DFT results

The reaction PH3(g) + H* → PH2* + H2(g) (exchange with a surface group; the two bonds swap partners) at a surface Si atom on H-covered Si(110) (A = 1.25 nm² per surface cell) was studied in rev-vdW-DF2//r2SCAN+rVV10 (remark: not checked against measurements), where its surface reaction barrier from the adsorbed reactant, E_act equals 2.10 eV, its ΔE‡ measured from the infinitely separated reactants equals 1.95 eV, its E_a,rev (from adsorbed products) equals 2.19 eV and its energetic span of the reaction path, desorption included (largest rise from any state to a later one) equals 2.10 eV.